DFT results

1. gas-phase oxidative addition Rh(C2H4)Cp + HF → RhH(C2H4)CpF: r2SCAN-D4//ωB97X-D3(BJ) (remark: the same calculation in ωB97M-V missed its lab check on transition metals' reaction enthalpies) reaction enthalpy at 298 K -80.3 kJ/mol
2. Pt(CH2CHCH2)2 + GeH4 → PtH(CH2CHCH2) + GeH3CH2CHCH2 (gas-phase ligand exchange): PW6B95-D3(BJ)//ωB97X-D3(BJ) (remark: not checked against measurements) reaction enthalpy at 298 K 119.2 kJ/mol
3. protonolysis reaction TaCl2F3(g) + HCl(g) → TaCl3F2(g) + HF(g): ωB97M-V//ωB97X-D3(BJ) (remark: this method missed its lab check on transition metals' reaction enthalpies) reaction enthalpy at 298 K 32.5 kJ/mol, Gibbs energy of reaction at 100 °C and 1 bar 37.2 kJ/mol, Gibbs energy of reaction at 200 °C and 1 bar 38.6 kJ/mol, Gibbs energy of reaction at 300 °C and 1 bar 39.9 kJ/mol, Gibbs energy of reaction at 400 °C and 1 bar 41.2 kJ/mol
4. MoO2F2 + SiH2I2 → MoO2FI + SiH2FI (gas-phase ligand exchange): r2SCAN-D4//ωB97X-D3(BJ) (remark: not checked against measurements) reaction enthalpy at 298 K -51.5 kJ/mol